DFT (PBEsol) run on Pd vacancy on the Si-terminated (100) surface of MnP-type PdSi, ideal truncation of the bulk crystal (remark: not checked against measurements; its lowest form is Si vacancy plus Si on Pd's site; another, rearranged cut of this plane is lower; this ideal face wouldn't be stable in equilibrium) finished: effective formation energy (against the bulk, stoichiometric crystal at 300 °C) = -0.43 eV
RPBE run on isolated Zr adatom on C49-type ZrSi2(130) with Si termination, non-reconstructed surface, lowest-γ termination (remark: not checked against measurements; its lowest form is Si vacancy plus Si adatom plus Zr adatom; may depend on the cell's size; uses lower magnetic states in which it wasn't relaxed; this ideal face wouldn't be stable in equilibrium) finished: effective formation energy (against the bulk, stoichiometric crystal at 300 °C) = 1.58 eV